Simulation summary

Q: What does MACE-MPA-0 (machine-learned potential) give for NbTa₃Y₄O₁₆ (No. 5)?
A: The shear modulus (Hill average) is 61.14 GPa, the Young's modulus (Hill average) is 159.0 GPa, the Poisson's ratio (Hill average) is 0.300, the longitudinal speed of sound in a polycrystal is 5.616 km/s, the transverse speed of sound in a polycrystal is 3.002 km/s and the elastic Debye temperature is 427.7 K.

Task: estimate the PET-OMAD-S (machine-learned potential) result for In5AlP4Sb2 (P3m1) (on the lattice of In5AlAs4Sb2).
Answer: shear modulus (Hill average) 23.77 GPa, Young's modulus (Hill average) 59.42 GPa, elastic constant C11 71.76 GPa, elastic constant C12 23.37 GPa, elastic constant C13 19.85 GPa and elastic constant C33 87.56 GPa

Q: What does MACE-MPA-0 (machine-learned potential) give for BaScCoO6 (P312)?
A: The shear modulus (Hill average) is 19.53 GPa, the Young's modulus (Hill average) is 54.68 GPa, the elastic constant C11 is 117.8 GPa, the elastic constant C12 is 88.90 GPa, the elastic constant C13 is 76.78 GPa and the elastic constant C33 is 104.5 GPa.

Task: estimate the MACE-MPA-0 (machine-learned potential) result for Mo₂Cr₄V (No. 166).
Answer: shear modulus (Hill average) 95.04 GPa, Young's modulus (Hill average) 255.9 GPa, elastic constant C11 401.6 GPa, elastic constant C12 206.6 GPa, elastic constant C13 229.0 GPa and elastic constant C33 360.9 GPa

Q: What does r²SCAN give for Ga₂Li₂S₃Te (No. 5)?
A: The shear modulus (Hill average) is 21.00 GPa, the Young's modulus (Hill average) is 54.02 GPa, the Poisson's ratio (Hill average) is 0.286, the longitudinal speed of sound in a polycrystal is 4.473 km/s and the transverse speed of sound in a polycrystal is 2.448 km/s.

Q: What does MACE-MPA-0 (machine-learned potential) give for SbRuO₃ (No. 221)?
A: The shear modulus (Hill average) is 21.34 GPa, the Young's modulus (Hill average) is 61.81 GPa, the elastic constant C11 is 272.3 GPa, the elastic constant C12 is 163.5 GPa, the elastic constant C44 is 10.04 GPa and the Poisson's ratio (Hill average) is 0.448.

Q: What does GGA-PBEsol give for sodium hexafluorotitanate (Na₂TiF₆) (No. 162)?
A: The shear modulus (Hill average) is 25.04 GPa, the Young's modulus (Hill average) is 63.62 GPa, the elastic constant C11 is 72.29 GPa, the elastic constant C12 is 26.83 GPa and the elastic constant C13 is 35.19 GPa.

Task: estimate the MACE-MPA-0 (machine-learned potential) result for Al₄Ga₃N₃As₄ (No. 44) (remark: doubtful: it relaxed to a cell whose proportions differ from the given one's by over 8%).
Answer: shear modulus (Hill average) 29.06 GPa, Young's modulus (Hill average) 77.95 GPa, Poisson's ratio (Hill average) 0.341, Vickers hardness (empirical estimate) 4.389 GPa, longitudinal speed of sound in a polycrystal 5.137 km/s and transverse speed of sound in a polycrystal 2.523 km/s

Task: estimate the rigid-ion Morse (force field) result for tricalcium silicate (Ca₃SiO₅) (No. 140).
Answer: shear modulus (Hill average) 54.61 GPa, Young's modulus (Hill average) 138.0 GPa, elastic constant C11 150.9 GPa, elastic constant C12 56.12 GPa, elastic constant C13 74.17 GPa and elastic constant C33 169.0 GPa
Experiment gives Ca3SiO5 (phase not stated) a Young's modulus of 135 GPa.

Q: What does Stillinger-Weber (force field) give for Zn4SSe2Te (Pmm2)?
A: The shear modulus (Hill average) is 35.18 GPa, the Young's modulus (Hill average) is 92.47 GPa, the Poisson's ratio (Hill average) is 0.314, the longitudinal speed of sound in a polycrystal is 5.045 km/s, the transverse speed of sound in a polycrystal is 2.625 km/s and the elastic Debye temperature is 305.1 K.

Task: estimate the MACE-MPA-0 (machine-learned potential) result for Ru₂Co (No. 63).
Answer: shear modulus (Hill average) 160.8 GPa, Young's modulus (Hill average) 404.4 GPa, Poisson's ratio (Hill average) 0.258, longitudinal speed of sound in a polycrystal 6.656 km/s, transverse speed of sound in a polycrystal 3.802 km/s and elastic Debye temperature 535.0 K

Task: estimate the PET-OMat-S (machine-learned potential) result for Ga₅N₂P₃ (No. 160).
Answer: shear modulus (Hill average) 53.80 GPa, Young's modulus (Hill average) 134.8 GPa, elastic constant C11 158.2 GPa, elastic constant C12 53.32 GPa, elastic constant C13 47.29 GPa and elastic constant C33 212.5 GPa

Task: estimate the PET-OMat-S+D3(BJ) (machine-learned potential) result for CdN₄H₈Cl₂ (No. 12).
Answer: shear modulus (Hill average) 12.21 GPa, Young's modulus (Hill average) 31.39 GPa, Poisson's ratio (Hill average) 0.285, longitudinal speed of sound in a polycrystal 3.899 km/s, transverse speed of sound in a polycrystal 2.137 km/s and elastic Debye temperature 326.7 K

Task: estimate the MACE-MPA-0 (machine-learned potential) result for GaPt₆Cr (No. 123).
Answer: shear modulus (Hill average) 78.03 GPa, Young's modulus (Hill average) 209.8 GPa, elastic constant C11 305.4 GPa, elastic constant C12 181.7 GPa, elastic constant C13 187.4 GPa and elastic constant C33 295.3 GPa

Task: estimate the GGA-PBEsol result for ordered In₀.₈Ga₀.₂As (No. 82).
Answer: shear modulus (Hill average) 28.74 GPa, Young's modulus (Hill average) 73.99 GPa, elastic constant C11 90.02 GPa, elastic constant C12 38.35 GPa, elastic constant C13 45.26 GPa and elastic constant C33 83.62 GPa

Q: What does SevenNet-0 (machine-learned potential) give for NbNiBa₄O₈ (No. 65)?
A: The shear modulus (Hill average) is 29.62 GPa, the Young's modulus (Hill average) is 78.32 GPa, the Poisson's ratio (Hill average) is 0.322, the longitudinal speed of sound in a polycrystal is 4.343 km/s, the transverse speed of sound in a polycrystal is 2.224 km/s and the elastic Debye temperature is 291.8 K.

Q: What does rev-vdW-DF2 give for HfTi2S6 (P-31m)?
A: The shear modulus (Hill average) is 30.09 GPa, the Young's modulus (Hill average) is 72.65 GPa, the elastic constant C11 is 147.1 GPa, the elastic constant C12 is 30.06 GPa and the elastic constant C13 is 9.64 GPa.

Task: estimate the PET-OMat-S (machine-learned potential) result for Lu₄Sb₃Se (No. 25).
Answer: shear modulus (Hill average) 39.00 GPa, Young's modulus (Hill average) 96.24 GPa, Poisson's ratio (Hill average) 0.234, longitudinal speed of sound in a polycrystal 3.624 km/s, transverse speed of sound in a polycrystal 2.136 km/s and elastic Debye temperature 232.7 K

Q: What does PET-OMAD-S (machine-learned potential) give for Sn₂BaTe₃ (No. 164) (P3m1 chemical order, 33% hetero-pairs)?
A: The shear modulus (Hill average) is 20.15 GPa, the Young's modulus (Hill average) is 51.14 GPa, the elastic constant C11 is 62.53 GPa, the elastic constant C12 is 17.53 GPa, the elastic constant C13 is 30.25 GPa and the elastic constant C33 is 51.26 GPa.

Task: estimate the r²SCAN result for ordered Mg₀.₇₅Zn₀.₂₅O (No. 65) (at the lattice parameters of Mg₃MnO₄).
Answer: shear modulus (Hill average) 101.6 GPa, Young's modulus (Hill average) 248.8 GPa, Poisson's ratio (Hill average) 0.225, longitudinal speed of sound in a polycrystal 8.134 km/s, transverse speed of sound in a polycrystal 4.847 km/s and elastic Debye temperature 748.7 K

Task: estimate the PET-OMat-S (machine-learned potential) result for PdPtCaGe₂ (No. 119).
Answer: shear modulus (Hill average) 18.14 GPa, Young's modulus (Hill average) 50.93 GPa, elastic constant C11 131.3 GPa, elastic constant C12 43.12 GPa, elastic constant C13 79.77 GPa and elastic constant C33 139.3 GPa

Q: What does PET-OMat-S (machine-learned potential) give for In₄Co₂Y₃ (No. 174)?
A: The shear modulus (Hill average) is 36.26 GPa, the Young's modulus (Hill average) is 93.16 GPa, the elastic constant C11 is 114.2 GPa, the elastic constant C12 is 45.19 GPa, the elastic constant C13 is 59.32 GPa and the elastic constant C33 is 93.53 GPa.

Task: estimate the MACE-MPA-0 (machine-learned potential) result for AgCu3Sn3 (I4mm).
Answer: shear modulus (Hill average) 5.16 GPa, Young's modulus (Hill average) 15.00 GPa, elastic constant C11 75.40 GPa, elastic constant C12 59.78 GPa, elastic constant C13 41.84 GPa and elastic constant C33 59.26 GPa

Q: What does SG4 give for CuAuK₂Se₂ (No. 12) (at the lattice parameters of Rb₂AuCuSe₂)?
A: The shear modulus (Hill average) is 5.41 GPa, the Young's modulus (Hill average) is 13.68 GPa, the Poisson's ratio (Hill average) is 0.265, the longitudinal speed of sound in a polycrystal is 2.050 km/s and the transverse speed of sound in a polycrystal is 1.159 km/s.